First-principles data

[r2SCAN+rVV10] (10-11) CuAu3TeSe surface (R3m, No. 160) (remark: perhaps lowered by a distortion): surface energy = 0.33 J/m2
[DFT (r2SCAN)] Ba5AuSb3 (P63/mcm), (10-12) surface: surface energy = 0.52 J/m2
[r2SCAN+rVV10] AgMn2AlTe4 (P-4m2), (001) surface: surface energy = 0.15 J/m2
[r2SCAN+rVV10] (11-2) K3TiMn2P3S surface (Cm, No. 8) (remark: perhaps lowered by a distortion): surface energy = 0.57 J/m2